Crystal; Case; Method; Remark; Mean reaction energy between zero coverage and this coverage [eV]
GaN(10-10) passivated by one NH2 on each outermost Ga and one H on each outermost N, after replacing 6.1 NH2 per nm² by Br; reaction NH2(surface) + 1/2 Br2(g) → Br(surface) + 1/2 N2(g) + H2(g), A = 0.99 nm² per surface cell; HSE06//r2SCAN+rVV10; not checked against measurements; -0.28